{"compound": "BaCdPt2O6", "space_group": "Amm2", "method": "PBEsol", "V/N [A^3/atom]": 12}